At the rev-vdW-DF2 level, an ordered monolayer of the thiol C12H23F3S (R-SH → RS* + ½ H2, R = 12,12,12-trifluorododecyl) on bare (111)-oriented iridium surface (3.14 molecules per nm², 1 per cell) (remark: this kind of calculation missed its lab check) shows a monolayer thickness (from the uncoated surface's top atom to the molecules', not counting H) of 11.6 Å.